Computed values

Compound  Space group  Case  Functional  Remark  Result
isolated system of one neutral yttrium atom and one neutral rhenium atom  -  putative electronic ground state  scalar-relativistic r2SCAN  -  energy of the HOMO with the atoms 0.35 Å apart -3.79 eV; energy of the HOMO with the atoms 0.4 Å apart -3.53 eV; energy of the HOMO with the atoms 0.45 Å apart -3.75 eV; energy of the HOMO with the atoms 0.5 Å apart -4.24 eV; energy of the HOMO with the atoms 0.6 Å apart -3.85 eV; energy of the HOMO with the atoms 0.7 Å apart -3.96 eV
amorphous mixed oxide of indium, gallium and zinc in the atomic proportions 1:1:2  -  O atom (bonded to 3 Zn; to 4 Zn without the defect; 2.08 Å from the defect) at an O vacancy (charge +2; the missing O was bonded to 1 In and 3 Zn; nearest metals Zn at 2.0 Å, Zn at 2.0 Å, Zn at 2.3 Å, In at 2.4 Å and In at 3.3 Å)  HSE06 on r2SCAN geometries  such values missed their lab check; a learned potential made the glass; includes a lasting rearrangement of the glass  C_Q(¹⁷O) 4.27 MHz
monoclinic HfO₂  -  (Si_Hf + Oᵢ) complex, charge +1, spin 1/2, about C1 symmetry, nucleus: O with 1 O at 1.32 Å and 2 Hf at 2.20 to 2.53 Å, 1.32 Å from the atom with the most spin  r2SCAN on HSE06 geometries  -  ¹⁷O CQ -15.2 MHz; ∫(ρ↑ − ρ↓) dV over the atom's Voronoi cell 0.316 electrons
product complex of the gas-phase reaction HfCp2Cl2 + Si(OH)(NH2)3 → Hf(OSi(NH2)3)CpCl2 + CpH  -  singlet; second reactant: a molecular model of a silanol on nitride; surface modeled: silicon nitride  ωB97X-D3(BJ)  -  Hf-C internuclear distance for the bond broken in going from reactants to products 3.71 Å; Mayer bond index of the Hf-C bond that the reaction cleaves 0.05; H-O internuclear distance for the bond broken in going from reactants to products 3.05 Å; Mayer bond index of the H-O bond that the reaction cleaves 0.00; distance between the Hf and O atoms that become bonded in the reaction 2.02 Å; Hf-O Mayer bond order (bond formed by the reaction) 0.90
SiOF₂ + F⁺ + 2e⁻ channel in the electron ionization of gas-phase SiF₃O  -  -  PBE0-D3(BJ)//ωB97X-D3(BJ)  not checked against measurements  thermochemical threshold at 0 K 21.63 eV
SiC  P6₃mc, #186  substitutional Ge on the C site at the (5,3) triple Shockley stacking fault on the (0001) plane, 4H, Zhdanov sequence towards the Si face, q = 0  PBEsol on rescaled r2SCAN geometries (VASP)  not checked against measurements  segregation energy E_seg from a cubic site in the bulk to the site nearest the stacking-fault plane (negative values indicate attraction) 0.007 eV; segregation energy E_seg from the bulk cubic (k) site to the most favourable site near the fault (negative for binding) -0.002 eV
interstitial Zn in amorphous Ta₂O₅  -  q = +2 e, averaged over the simulation cells  DFT-r2SCAN  not checked against measurements; a learned potential made the glass  migration barrier over 10 Å from the lowest-energy site 1.39 eV
Zn_Si defect 2.1 Å beneath the Sc-terminated (010) surface of ScSi  -  axes c < a < b  r2SCAN+rVV10 on rescaled rev-vdW-DF2 geometries  the same calculation in rev-vdW-DF2 missed its lab check on pure metals; run without spin, though it may be magnetic; reference state: run without spin, though it may be magnetic  solute segregation energy (zero at the corresponding site 5.4 Å deep, negative where this site is more stable) -0.16 eV